DD-r2SCAN run on α-alumina, Sb on the Al site, total magnetization (μB): 1 for q = -3, 0 for q = -4, metastable minimum for q = -4 (remark: one charge is never the lowest (negative U); an unsure charge correction) finished: (3-/4-) transition level above the valence band = 9.00 eV, (3-/4-) transition level below the conduction band = 1.15 eV
r2SCAN-D4//PBE0-D3(BJ) run on gas-phase reaction TaCl4(OSiH3) → TaCl3(OSiH3) + Cl finished: BDE at 298 K = 385.5 kJ mol⁻¹
PBE0-D3(BJ)/SMD//B3LYP-D4 with 12 explicit outer waters run on conversion of [Zr(OH)2(H2O)6]²⁺ to [Zr(C4H4O6)(H2O)6]²⁺ in water with uptake of one C4H6O6 and loss of 2 H2O, ligand, in any protonation state: L-tartrate (remark: not checked against measurements, and ωB97M-V/SMD's mean absolute error on binding constants is 1.8 log units) finished: base-10 logarithm of the equilibrium constant at 25 °C = 10.3
PBEsol ΔSCF on r2SCAN+rVV10 geometries run on pristine molybdenum (110) substrate, N atom (bonded to 3 C, and to Mo of the surface) of intact adsorbed NEt3, surface concentration Γ = 0.89 nm⁻² (remark: not checked against measurements) finished: core-level N 1s binding-energy shift (relative to N bonded to 3 C in gaseous NEt3, after adding the adsorbate-free surface's work function) = 0.58 eV
r2SCAN+rVV10 run on a free-standing (010) film of 6 cation layers cut from antipolar orthorhombic (Pbca) HfO2, indexed on a 10.0 × 5.2 × 5.0 Å cell, with 5 H2O taken up on each face per 50 Å² cell (remark: not checked against measurements; some molecules are loosely bound and turn easily; sensitive to the arrangement of H; the k-mesh can miss a band edge) finished: bulk-referenced electron affinity (average of the two surfaces) = 1.02 eV
RPA+rSE@PBEsol//r2SCAN+rVV10 run on H2O on α-cristobalite SiO2(101) with 4.9 F/nm², adsorbed without dissociation, 0.61/nm² (remark: not checked against measurements) finished: adsorbate binding energy E_b (more negative = stronger binding) = -0.31 eV
ωB97M-V//ωB97X-D3(BJ) run on the gas-phase dissociative ionization e⁻ + AlCl(OSiH3) → AlCl⁺ + SiH3O + 2 e⁻ (remark: not checked against measurements) finished: minimum energy thermochemically required for the reaction at 0 K = 12.76 eV
r2SCAN on HSE06 geometries run on wurtzite GaN (P63mc), F on N's site next to a vacancy of Ga, charge +2, spin 3/2, about Cs symmetry, nucleus: Ga with 4 N at 1.93 to 1.94 Å, 1.93 Å from the atom with the most spin, mean of 2 alike, the lower in isotropic coupling's size of 2 such (remark: a state with opposed spins is lower; the ground state is unsure) finished: ⁶⁹Ga quadrupolar coupling constant C_Q = 11.1 MHz, integrated spin magnetization in the atom's Voronoi volume = -0.006 electrons